Crystal & Symmetry & Case & Functional & Nearest-neighbour Re–Te distance, charge state +1 [angstrom] & off-center displacement of Re (charge state +1) [angstrom] & Nearest-neighbour Re–Te distance, charge state 0 [angstrom] & off-center displacement of Re (charge state 0) [angstrom] \\
\hline
monoclinic BiSbTe$_3$ & P2/m, no. 10 & Re$_{Bi}$ defect, chemically ordered alloy & hybrid DFT (HSE06) & 2.74 & 0.29 & 2.70 & 0.27 \\